Crystal & Functional & Remark & Activation enthalpy of diffusion in the [1$\bar{1}$00] direction, including any defect formation enthalpy [eV] & Activation enthalpy of diffusion in the [11$\bar{2}$$\bar{2}$] direction, including any defect formation enthalpy [eV] \\
\hline
Mo grain-boundary diffusion in the (11$\bar{2}$3)[1$\bar{1}$00] symmetric tilt GB of HCP Ru & DFT-PBEsol & the same calculation in r2SCAN missed its lab check & 2.84 & 3.16 \\